Computed values

1. ordered PtGe$_{0.5}$Si$_{0.5}$(100) (Pmn2$_1$), 5.5 Å thin film: WC average DOS within approximately ±0.2 eV of the Fermi level 0.451 states/eV per atom
2. Hf3Zr3SiC2N3 (Cm), (010) surface, 5.0 Å film: r²SCAN average DOS within approximately ±0.2 eV of the Fermi level 0.352 states/eV per atom
3. ordered Ta$_{0.5}$Nb$_{0.5}$As$_{0.5}$P$_{0.5}$(100) (Imm2), 5.1 Å thin film: r²SCAN average DOS within approximately ±0.2 eV of the Fermi level 0.719 states/eV per atom
4. TaNbS4 (Cm), sheet, 2 layers: PW91 average DOS within approximately ±0.2 eV of the Fermi level 0.751 states/eV per atom
5. PtCuAl$_4$(100) (I422), 9.2 Å thin film: GGA-PBE average DOS within approximately ±0.2 eV of the Fermi level 0.318 states/eV per atom
6. HfVGe, slab cut parallel to the (001) plane, ca. 7 Å thick, in the ordered crystal's own setting, outermost Ge sites occupied by Pb: GGA-PBE average DOS within approximately ±0.2 eV of the Fermi level 1.472 states/eV per atom
7. ordered W$_{0.5}$Mo$_{0.5}$Ge$_{0.5}$Si$_{1.5}$(010) (Amm2), 6.8 Å thin film: GGA-PBEsol average DOS within approximately ±0.2 eV of the Fermi level 0.683 states/eV per atom
8. 1T-PtSe$_2$: LDA average DOS within approximately ±0.2 eV of the Fermi level 0.249 states/eV per atom